Computed values

[DD-PBE0 on HSE06 geometries] monoclinic hafnium oxide (space group P2₁/c), Sr replacing Hf adjacent to W replacing Hf, +1 charge state, S = 1/2, symmetry close to C1 (remark: this charge is never the stable one): N↑ − N↓ summed over all Hf atoms = -0.03 electrons, N↑ − N↓ summed over all O atoms = 1.01 electrons, N↑ − N↓ summed over all Sr atoms = 0.02 electrons, N↑ − N↓ summed over all W atoms = 0.00 electrons
[DFT-HSE06] HfZrO₄ (HZO) (space group Pc), Sr replacing Hf adjacent to Sr replacing Hf, polar o-phase, (001) planes stacked Hf/Zr/Hf/Zr, q = -1, spin state S = 1/2, local symmetry ~C1 (remark: this charge is never the stable one): N↑ − N↓ summed over all Hf atoms = -0.02 electrons, N↑ − N↓ summed over all O atoms = 1.00 electrons, N↑ − N↓ summed over all Sr atoms = 0.03 electrons, N↑ − N↓ summed over all Zr atoms = -0.01 electrons
[r2SCAN on HSE06 geometries] HfSiO4 (space group I41/amd), Ti on Hf's site next to Y on Hf's site, charge 0, spin 1/2, about C1 symmetry: N↑ − N↓ summed over all Hf atoms = 0.00 electrons, N↑ − N↓ summed over all O atoms = 1.03 electrons, N↑ − N↓ summed over all Si atoms = -0.01 electrons, N↑ − N↓ summed over all Ti atoms = -0.02 electrons, N↑ − N↓ summed over all Y atoms = 0.00 electrons